DFT results

| Crystal | System | Functional | Remark | Surface formation energy [J/m^2] | experiment |
|---|---|---|---|---|---|
| omega-titanium | (0001) surface plane, 12.1 Å film | DFT-PBE | doubtful: it includes the strain energy of another functional's geometry | 1.84 | Ti (phase not stated): mean surface energy 1.69 J/m² (solid-vapor, at the melting point) |
| hcp metallic silver | (112̄0) surface plane, 4.4 Å film | DFT-PBE | - | 0.88 | Ag (Fm-3m): mean surface energy 1.12 J/m² (at the melting point) |